First-principles data

When O4 Rb3 Re1 (#44) (constrained to the Cs₃ReO₄ lattice) is calculated with HSEsol, the computed minimum direct energy gap is 3.000 eV. We ran MACE-MPA-0 (machine-learned potential) on Cd2 Ge1 O4 (#122) and found that its elastic modulus C44 is 31.40 GPa, its Poisson's ratio (Hill) is 0.419, its polycrystalline P-wave velocity is 4.056 km s⁻¹, its S-wave velocity of the polycrystalline material is 1.512 km s⁻¹ and its Debye temperature from elastic constants is 206.9 K. We ran PBEsol+DMFT on Ge2 Pd1 Ru1 Si2 (#166) and found that its largest local d moment surviving at long times in the paramagnet is 0.067 Bohr magnetons, its largest instantaneous d-shell moment m_inst is 1.398 Bohr magnetons and its QP mass enhancement is 1.055. When CdI2-type YbI₂ is calculated with LDA, the m_e* is 0.53 m0. We ran PET-MAD-S 1.6 (machine-learned potential) on AgCuHgGeS4 (I-4) (-2% uniaxial strain along [100]) and found that its energy relative to the unstrained structure is 0.760 meV per atom and its axial stress under uniaxial loading (tensile positive) is -0.595 GPa. When Pb3 Sn1 Te4 (#12) (-0.5% isotropic strain within the (001) plane) is calculated with GGA-PBEsol, the direction-averaged hole mass m_h (harmonic mean) is 0.079 m0, the energy relative to the unstrained structure is 0.466 meV per atom and the mean biaxial stress (tension positive) is -0.449 GPa. We ran GGA-PBEsol on Fe1 Mn3 Pt4 (#123) (remark: not the ground state) and found that its near-Fermi-level density of states (DOS, window half-width ≈ 0.2 eV) is 0.760 states/eV per atom, its spin polarization near the Fermi level is -5.78 %, its polycrystalline shear modulus in the Voigt-Reuss-Hill approximation is 73.65 GPa, its Hill Young's modulus E_H is 194.2 GPa, its elastic modulus C11 is 284.7 GPa and its elastic modulus C12 is 59.01 GPa. We ran WC+U on Ag2 Cr1 F1 S2 (#164) (uudd state) and found that its maximum site-projected spin moment is 2.918 Bohr magnetons and its energy relative to the ferromagnetically initialized state is 36.91 meV per Cr atom. When Ga2 O1 S5 Si2 (#8) is calculated with PBEsol+D3(BJ) (remark: doubtful), the direction-averaged hole mass m_h (harmonic mean) is 0.735 m0. We ran GFN1-xTB (tight binding) on Mo1 S4 Se2 W2 (#164) and found that its atomic volume is 17.2 Å^3/atom. When TiFe2Si (Fm-3m) (on the lattice of TiFe2Ge) is calculated with LDA, the net magnetization is 0.00 μB per atom. When Al1 As5 B2 Ga2 (#160) (R3m ordered phase, 40% dissimilar pairs) is calculated with HSE, the a is 3.756 angstrom, the length of lattice vector c is 46.68 angstrom, the ρ_calc is 4.915 g cm⁻³ and the average nearest-neighbor distance ⟨d_NN⟩ is 2.236 angstrom.